DFT results

Q: What does DFT-r2SCAN give for Mg$_4$Sc$_4$ZnCu (Cmmm)?
A: The density is 3.211 g/cm³, the avg. NN distance r$_{NN}$ is 2.922 Å, the a-axis lattice constant is 4.704 Å, the unit-cell edge length b is 18.97 Å, the lattice constant c is 4.704 Å and the average nearest-neighbor distance around Cu (CN = 8) is 2.831 Å.

Task: estimate the DFT (LDA) result for BaPbTe$_2$ (R$\bar{3}$m).
Answer: hole effective mass m$_h$* harmonically averaged over directions 0.310 m₀, Voigt–Reuss–Hill shear modulus 21.16 GPa, Hill-averaged Young's modulus 54.18 GPa, c$_{11}$ 66.95 GPa and c$_{12}$ 19.77 GPa

Task: estimate the DFT-r2SCAN result for In$_3$Al$_5$P$_6$Bi$_2$ (R3m).
Answer: calculated bandgap 0.00 eV

Task: estimate the GW (G0W0@r2SCAN) result for wurtzite BP (-1.2% [0001] uniaxial strain).
Answer: calculated bandgap 1.82 eV
In the lab, unstrained BP (F-43m) shows a band gap of 2.1 eV (indirect).